DFT results

Q: What does r2SCAN+rVV10 give for Pd on Bi's site in rhombohedral Bi2Te3 (R-3m)?
A: The distance from the Pd atom to its nearest neighbour, Te (charge 0) is 2.71 Å, the displacement of the Pd atom from the lattice site (charge 0) is 0.29 Å, the distance from the Pd atom to its nearest neighbour, Te (charge -3) is 2.64 Å and the displacement of the Pd atom from the lattice site (charge -3) is 1.64 Å.

Task: estimate the DD-RSH-CAM result for an interstitial Pd atom in rhombohedral antimony tritelluride.
Answer: distance from the Pd atom to its nearest neighbour, Te (charge 0) 2.84 Å

Task: estimate the r2SCAN+rVV10 result for an interstitial Pd atom in zinc-blende cadmium(II) telluride (F-43m).
Answer: distance from the Pd atom to its nearest neighbour, Te (charge 0) 2.75 Å